Computed values

Within r2SCAN meta-GGA, TaVPt2 (space group P4/mmm) is found to have an electric field gradient (EFG) V_zz at platinum nuclei of -12.9 ×10²¹ V/m² and an asymmetry parameter η of the Pt EFG tensor of 0.06. La2PtSi2 (lanthanum platinum silicide) (space group C2/m, no. 12) was studied in r2SCAN meta-GGA, where its electric field gradient (EFG) V_zz at platinum nuclei equals 41.9 ×10²¹ V/m² and its asymmetry parameter η of the Pt EFG tensor equals 0.21. Within r²SCAN+SOC, Rb2LiCrBr6 (rubidium lithium chromium bromide) (space group P-3m1, no. 164) is found to have a Br orbital magnetic moment (spin quantization axis along [110]) of 0.002 μ_B, an orbital moment per Cr atom for M ∥ [−0.41 0.41 1] of 0.015 μ_B and an orbital moment per Br atom for M ∥ [−0.41 0.41 1] of 0.002 μ_B. Within r2SCAN meta-GGA, BaBe(PO4)F (space group Cc) is found to have a square root of the a-axis mean-square displacement of Ba at 298 K of 0.089 Å, a b-axis RMS displacement of Ba at 298 K of 0.094 Å, an rms thermal displacement of Ba atoms parallel to c at 298 K of 0.102 Å, a square root of the a-axis mean-square displacement of Be at 298 K of 0.087 Å, a b-axis RMS displacement of Be at 298 K of 0.088 Å and an rms thermal displacement of Be atoms parallel to c at 298 K of 0.081 Å. Within r2SCAN meta-GGA, the V-Cr-Mn compound V2CrMn (space group Fm-3m, no. 225) is found to have an elastic shear modulus of 60.1 GPa, a tensile modulus of 154 GPa, a Poisson's ratio (μ) of 0.28 and an A^U of 1.3. 193Ir Mössbauer spectroscopy of Mg-Ir-Pd-Zn compound MgIrPdZn (space group Pmmm, no. 47) was studied in r2SCAN meta-GGA, where its Ir quadrupole splitting equals -1.16 mm/s, its electric field gradient (EFG) V_zz at iridium nuclei equals -7.12 ×10²¹ V/m² and its asymmetry parameter η of the Ir EFG tensor equals 0.58. Within r²SCAN+rVV10, antimony (0001)/tantalum hemicarbide (01−11) is found to have a metal–substrate work of adhesion W_a (not exceeding 2σ_metal) of 0.47 J m⁻². Within r2SCAN meta-GGA, 193Ir Mössbauer spectroscopy of Yb-Ir-In compound YbIrIn5 (space group P4/mmm, no. 123) is found to have an Ir quadrupole splitting of 0.29 mm/s, an electric field gradient (EFG) V_zz at iridium nuclei of 1.85 ×10²¹ V/m² and an asymmetry parameter η of the Ir EFG tensor of 0.00. Within r2SCAN meta-GGA, the Sc-Mn-Co compound Sc3MnCo2 (space group P4/mmm, no. 123) is found to have a scandium 3d occupation number per atom of 2.0, an occupied Sc 3d band center relative to the Fermi level of -1.73 eV, a manganese 3d occupation number per atom of 5.4, an occupied Mn 3d band center relative to the Fermi level of -3.67 eV, a cobalt 3d occupation number per atom of 7.9 and an occupied Co 3d band center relative to the Fermi level of -1.91 eV. Within r2SCAN meta-GGA, the La-Pd-Au compound La5Pd5Au2 (space group C2/m, no. 12) is found to have an electric field gradient (EFG) V_zz at gold nuclei of 31.6 ×10²¹ V/m², an asymmetry parameter η of the Au EFG tensor of 0.62, a modulus of the gold nuclear quadrupole coupling e²Qq/h of 417 MHz and a highest-frequency Au NQR line of 222 MHz. Within r²SCAN+rVV10, the cubic Cu3VS4 (100)/cubic manganese selenide (100) interface is found to have a W_sep of 0.79 J m⁻² and a dipole-induced potential shift at the interface of 0.53 eV. The 193Ir Mössbauer spectrum of IrGa3 (space group Imm2) was studied in r2SCAN meta-GGA, where its Ir quadrupole splitting equals 2.81 mm/s, its electric field gradient (EFG) V_zz at iridium nuclei equals 17.5 ×10²¹ V/m² and its asymmetry parameter η of the Ir EFG tensor equals 0.51.